First-principles data

When the (101) surface of Ag9 Cu1 [P4/mmm, tetragonal] (8.5 Å film) is calculated with BEEF-vdW, the D(E) averaged from about 0.2 eV below to about 0.2 eV above EF is 0.297 states/eV per atom.